Calculated properties

formula & symmetry & system & theory & remark & result & expt. \\
\hline
amorphous SiO2 with 4.1 F per nm² & - & etch step (*O)SiF3 + HF(g) → *OH + SiF4(g) (HF breaking the last Si-O back bond; once the site has reacted with 1 HF), at the Si that starts bonded to F at 1.56, F at 1.57, F at 1.57 and O at 1.61 Å, whose 1.61 Å bond breaks, 1.45 nm² cell & r²SCAN+rVV10 & one patch of a glass that a learned potential made; one site of one small amorphous model; the surface is metastable, as it has a lower form & Δμ$_{⊥}$ per cell (initial surface → TS, outward positive) -0.02 e Å; change in outward dipole moment per cell after the reaction step and removal of any gaseous product, relative to the surface before the step -0.12 e Å & - \\
non-crystalline In–Ga–Zn oxide with [In]:[Ga]:[Zn] = 3:1:2 & - & O atom (bonded to 1 In, 1 Ga and 1 Zn; 3.87 Å from the defect) at an O vacancy holding one H (charge +1; as H on metal; the missing O was bonded to 3 In and 1 Zn; nearest metals Zn at 1.7 Å, In at 2.2 Å, In at 2.5 Å, In at 2.6 Å and In at 3.4 Å) & r²SCAN & not checked against measurements; a learned potential made the glass; includes a lasting rearrangement of the glass; without the cell's charged background, about 0.2 eV higher per unit of positive charge; with the core hole its sign may differ & initial-state O 1s core-level binding energy shift relative to the O average in the defect-free film -0.09 eV; O 1s binding energy shift in the initial-state approximation, relative to the same atom without the defect 0.14 eV & - \\
gas-phase dissociative electron attachment e⁻ + CMe → C⁻ + CH3 & - & - & r²SCAN-D4//ωB97X-D3(BJ) & not checked against measurements & thermodynamic energy threshold E$_{thr}$ at 0 K 2.16 eV & - \\
single gas-phase pair of neutral H and Ta atoms & - & lowest electronic state found, relative to the separate atoms & scalar-relativistic CCSD(T) & not checked against measurements & interaction potential at an internuclear distance of 0.07 Å 7998.5 eV; interaction potential at an internuclear distance of 0.1 Å 4559.8 eV; interaction potential at an internuclear distance of 0.125 Å 3127.5 eV; interaction potential at an internuclear distance of 0.15 Å 2246.6 eV; interaction potential at an internuclear distance of 0.2 Å 1252.9 eV; interaction potential at an internuclear distance of 0.25 Å 757.2 eV & - \\
substitutional W at the Al site of the Σ5 (310)[001] symmetric tilt grain boundary in CsCl-type RhAl & - & one solute atom per 0.84 nm² & PBEsol & not checked against measurements & change in Griffith work of interfacial separation per solute atom (Rice-Wang, negative if embrittling), solute at the energetically preferred site on either fracture surface 0.01 eV & - \\
perovskite SrHfO$_{3}$ with 2 Ga substituting for Hf and 1 O vacancy per 8 formula units & - & lowest arrangement found, stress-free, space group Amm2, pseudocubic axes a ≤ b ≤ c & r²SCAN+rVV10 & not checked against measurements; includes local shifts around the defects & polar displacement parallel to a averaged over hafnium sites 0.007 Å; avg. Hf polar shift ∥ b 0.007 Å; average polar displacement of Hf along c 0.000 Å; P$_{ion}$ (formal charges) 0.9 μC/cm² & - \\
Rh(C$_{2}$H$_{4}$)(PF$_{3}$)$_{2}$(ads) → Rh(PF$_{3}$)$_{2}$(ads) + C$_{2}$H$_{4}$(ads) on Rh(111) & - & - & r²SCAN+rVV10//rev-vdW-DF2 & the same calculation in rev-vdW-DF2 missed its lab check; the slab's lower magnetic state isn't used & transition-state energy relative to the adsorbed reactant 0.78 eV & - \\
gas-phase reaction Te(iPr)2 + NH3 → Te(iPr)(NH2) + C3H8 & - & - & transition-state theory on ωB97M(2)//PBE0-D3(BJ) & not checked against measurements; the barrier from the reactants' complex may be much higher & log10(k′/s⁻¹), with k′ the pseudo-first-order rate constant at 100 Pa co-reactant and 200 °C -25.5; log10(k′/s⁻¹), with k′ the pseudo-first-order rate constant at 100 Pa co-reactant and 300 °C -20.5; log10(k′/s⁻¹), with k′ the pseudo-first-order rate constant at 100 Pa co-reactant and 400 °C -17.1 & - \\
gaseous Al(nBu)Cl2⁻ & - & doublet, anion of: butyldichloroaluminium & ωB97X-D3(BJ) & - & aluminum–carbon distance (centre to ligand) 2.001 Å; aluminum–chlorine distance (centre to ligand) 2.220 Å; smallest ∠(C–Al–Cl) 108 °; widest C–Al–Cl angle 110 °; θ_Cl-Al-Cl 106 ° & - \\
an adlayer of CN on Si-terminated NbSi2(10-12) & - & 1.53 nm² cell & rev-vdW-DF2 & - & electron work function at a surface coverage of 0.7 nm⁻² 4.97 eV; average Bader charge per adsorbate at a coverage of 0.7 nm⁻² -1.42 e; electron work function at a surface coverage of 2.6 nm⁻² 5.03 eV; average Bader charge per adsorbate at a coverage of 2.6 nm⁻² -1.95 e; electron work function at a surface coverage of 3.9 nm⁻² 5.11 eV; average Bader charge per adsorbate at a coverage of 3.9 nm⁻² -1.99 e & - \\
CCHC(CC)CHCHCC* → CCHCCHCHCC* + C2* on Ru(0001) precovered with 7.9 O atoms/nm² & - & 1.02 nm² cell & harmonic transition-state theory on r²SCAN+rVV10//rev-vdW-DF2 & the same calculation in rev-vdW-DF2 missed its lab check on clean surfaces' barriers; the layer rearranges into a higher form than its reference, and a lower one may exist & log10 of the rate constant of the forward reaction in s⁻¹ at 200 °C -4.0; log10 of the rate constant of the forward reaction in s⁻¹ at 300 °C -1.0; log10 of the rate constant of the forward reaction in s⁻¹ at 400 °C 1.1; log10 of the reverse rate constant in s⁻¹ at 300 °C, per site at unit coverages 4.2 & - \\
Si surface vacancy on CuAl$_{2}$-structured Hf$_{2}$Si(101) with mixed Hf–Si termination & - & ideal cut, lowest-energy termination & PBEsol & the same calculation in r2SCAN missed its lab check on pure metals' adatoms; this ideal face wouldn't be stable in equilibrium & diffusion barrier E$_{m}$ along [$\bar{1}$$\bar{1}$1] 2.33 eV; Arrhenius activation energy for diffusion (formation + migration) in direction [$\bar{1}$$\bar{1}$1], stoichiometric material at 300 °C 3.70 eV; barrier height for migration crosswise to [$\bar{1}$$\bar{1}$1] 3.02 eV; ΔE$_{f}$ + ΔE$_{m}$ for diffusive transport perpendicular to [$\bar{1}$$\bar{1}$1], stoichiometric crystal at 300 °C 4.38 eV & - \\
amorphous HfO2 with 6.7 OH per nm² & - & reaction O-H* + HfCp(NMe2)3 → O-Hf(C5H5)(NMe2)2* + HNMe2 (HfCp(NMe2)3 = (cyclopentadienyl)tris(dimethylamido)hafnium) at a full inhibitor layer of 1,3-dimethylimidazol-2-ylidene (bound by IMe + H* → C5H9N2*; 0.8 per nm²), 1.19 nm² cell & ωB97M-V//r²SCAN+rVV10 & not checked against measurements; one patch of a glass that a learned potential made & E(adsorbed products) − E(separated reactants) -2.89 eV; reaction energy including product desorption, relative to the separated reactants -2.03 eV & - \\
interstitial O at the Σ3 (111)[1-10] symmetric tilt grain boundary in CsCl-type RuAl & - & 6.49 solute atoms per nm² & PBEsol + Landauer transport & the same calculation in r2SCAN missed its lab check on pure metals' clean boundaries; the functionals differ widely on the added resistance; may not be converged & ΔRA relative to the clean boundary 0.19 fΩ m²; AR 1.69 fΩ m²; ⟨R⟩, average electron reflection probability 70.0 %; ballistic Landauer conductance per unit area 0.4149 ×10¹⁵ S/m² & - \\
bare amorphous InGaZnO4 & - & etch step PF3(g) → F (on 1 In and 1 Zn) + PF2 (on 1 O) (PF3 breaking its P-F bond), 1.16 nm² cell & r²SCAN+rVV10 & one patch of a glass that a learned potential made & scissile F–P bond length in the transition structure 1.68 Å & - \\
CH$_{3}$ on (2×1) Si$_{0.5}$Ge$_{0.5}$(100) with the dimer dangling bonds saturated by hydrogen, one H per dimer atom & - & coverage 0.82 per nm², reacted: CH4 (with H from the surface, unbound) & HSE06-D3//r²SCAN+rVV10 & not checked against measurements; one random arrangement of the alloy; other products may be lower & ΔE$_{ads}$, reactive, from the gas phase (exothermic < 0) -1.77 eV & - \\
a single Ru adatom on bare AlN(10-10) & - & - & transition-state theory on rev-vdW-DF2 with r²SCAN+rVV10's prefactor & the same calculation in r2SCAN+rVV10 missed its lab check on barriers; assumes that the spin changes freely along the path; functionals disagree on its spin & surface-diffusion hop rate per path, second-lowest-barrier direction, 25 °C 2.7e-13 s⁻¹; surface-diffusion hop rate per path, second-lowest-barrier direction, 100 °C 2.5e-08 s⁻¹; surface-diffusion hop rate per path, second-lowest-barrier direction, 250 °C 0.012 s⁻¹; surface-diffusion hop rate per path, second-lowest-barrier direction, 400 °C 16 s⁻¹ & - \\
Mo deposition on an Mo(110) substrate by thermal ALD with sequential exposures to MoO$_{2}$F$_{2}$ and then CO & - & doses: 10 Pa for 2 s then 100 Pa for 10 s, with 5 s purges & a mean-field microkinetic model on RPBE//rev-vdW-DF2 (worse than guessing on published processes) & this model missed its lab check; saturation is unsure, as dense layers rebuild the surface; no growth of Mo; that may be false, as this functional puts deposition too far uphill & net growth per cycle of molybdenum at a deposition temperature of 100 °C 0.00 atoms/nm²; net growth per cycle of molybdenum at a deposition temperature of 200 °C 0.00 atoms/nm²; net growth per cycle of molybdenum at a deposition temperature of 400 °C 0.057 atoms/nm² & - \\
interstitial C near SiO$_{2}$ on the (0001) and (000-1) faces of 4H-SiC & - & 2.4 Å into the 4H-SiC from interface 2, the C face, (000-1), of 4H-SiC against SiO2, bonded to 2 C at charge +2, bonded to 2 C + 2 Si at charge -2 & TASK & one site in one model; shallow levels aren't counted & equilibrium charge state for E$_{F}$ = E$_{VBM}$ of 4H-SiC 2 e; lowest-formation-energy charge state at the 4H-SiC conduction band minimum -1 e & - \\
the reaction SiHOC(CH3)(CHC(CH3)(O))* → acac* + SiH* on Cu(111) & - & acac: acetylacetonate & RPBE//rev-vdW-DF2 & - & transition-state energy relative to the adsorbed reactant 0.76 eV & - \\
N_O in amorphous In-Ga-Zn-O (In:Ga:Zn = 1:1:4) & - & at an O site originally bonded to Zn at 1.87 Å, Zn at 1.92 Å, Zn at 1.93 Å, In at 2.24 Å, Fermi level at the conduction band minimum, against ½N2 and ½O2 & HISS & a learned potential made the glass; not checked against measurements, and a related check on crystals missed; one site in one model & formation energy in charge state +1 6.10 eV; formation energy in charge state -1 4.07 eV & - \\
clean (110) surface of InP following HF adsorption to a coverage of 0.7 molecules/nm² & - & reaction HF(g) → HF(surface, split or whole), 1.47 nm² cell & r²SCAN+rVV10 & this method missed its lab check on metals & integral reaction energy at this coverage, averaged from zero coverage -0.96 eV & - \\
(0001) face of beta-Si$_{3}$N$_{4}$ carrying 6.0 NH$_{2}$ sites and 6.0 NH sites per nm² & - & band of the antisymmetric N-H stretch of hydrogen-bonded NH2 bonded to Si (the lower in wavenumber of 2 such; 3 modes per cell) at the reacting site after the step N-MoF5* + NH3 → N-MoF4(NH2)* + HF (earlier: MoF6 binds at N-H and loses F as HF; one surface proton had also moved), 1.5 nm² cell & rev-vdW-DF2 & the product may have lower forms & bond length averaged over the stretching bonds 1.022 Å & - \\
amorphous In-Ga oxide (In:Ga = 2:1) & - & In atom (bonded to 6 O; 3.08 Å from the defect) at an O vacancy holding two H (charge +2; as one H on metal and a hydroxyl; the missing O was bonded to 3 In and 1 Ga; nearest metals In at 2.1 Å, Ga at 2.1 Å, In at 2.4 Å, In at 2.6 Å and In at 3.3 Å) & HSE06 on r²SCAN geometries & such values missed their lab check, which had only other elements; a learned potential made the glass & ¹¹⁵In nuclear quadrupole coupling constant (C_Q) 138 MHz & - \\
CaPd2P2 & I4/mmm & - & r²SCAN & - & unit cell dimension a 4.1435 Å; lattice parameter c 9.704 Å & a = 4.147 Å (ThCr2Si2 type, X-ray powder diffraction) \\
amorphous In-Ga-Zn oxide (In:Ga:Zn = 1:3:6) & - & Zn atom (bonded to 4 O at 1.86 to 2.11 Å), defect-free, quenched sample 1 & HSE06 on r²SCAN geometries & such values missed their lab check; a learned potential made the glass & ⁶⁷Zn NMR quadrupolar coupling parameter C_Q 27.9 MHz & - \\
an N vacancy with added F near the interface of SiO2 on the polar faces of GaN & - & 1.3 Å into the GaN from interface 1, the Ga face, (0001), of GaN against SiO2 & HSE06 & one site in one model; its depth differs with its charge & integrated spin density in charge state +1 1 μB; nearest-neighbor distance of the F atom, to Ga, charge state +1 2.002 Å; Q(F) from IAO analysis, charge state +1 -0.46 e; Hirshfeld spin moment of the Ga atom carrying the most spin, charge state +1 0.55 μB & - \\
the reaction TaCl5* + AlH3* → AlH3Cl* + TaCl4* on Al-terminated Al3Ta(110) & - & - & harmonic transition-state theory on RPBE//rev-vdW-DF2 & - & 200 °C forward rate constant per site at unit coverages, log10(k/s⁻¹) 5.8; 300 °C forward rate constant per site at unit coverages, log10(k/s⁻¹) 7.0; 400 °C forward rate constant per site at unit coverages, log10(k/s⁻¹) 7.8 & - \\
interstitial F at the coherent interface of C54 TiSi2(001) with O-terminated α-quartz SiO2(0001) & - & most stable site, one solute atom per 0.59 nm², matched at 1:1 surface cells, rotated by 0.1°, SiO2 strained by -2.9% and -3.4%, with a the shortest axis and c the longest & r²SCAN & an idealized interface, with no sites tried inside the SiO2 & r$_{min}$(F–Si) measured from the solute 1.66 Å; Q$_{Bader}$(F solute) -0.91 e; F solute Voronoi volume 16.5 Å³ & - \\
MoF$_{2}$(H$_{2}$O)$_{4}$⁺ (aq) & - & octahedral, quartet & ωB97M-V/SMD//B3LYP-D4 with no outer waters & - & IAO partial charge of Mo 1.56 e; IAO atomic charge averaged over the F ligands -0.66 e; average intrinsic atomic orbital (IAO) charge per coordinated water molecule 0.19 e; charge of the most positive hydrogen atom in the intrinsic atomic orbital basis 0.445 e; net spin population (α − β) on Mo 2.80 & - \\
gaseous SiBr2 & - & name: dibromosilylene & PBE0-D3(BJ)//ωB97X-D3(BJ) & - & VIE 9.51 eV; AIE 9.10 eV & - \\
gas-phase ion-pair formation e⁻ + InMe2(OPh) → InMe(OPh)⁺ + CH3⁻ + e⁻ & - & - & B2GP-PLYP-D3(BJ)//ωB97X-D3(BJ) & not checked against measurements & thermodynamic energy threshold E$_{thr}$ at 0 K 9.31 eV & - \\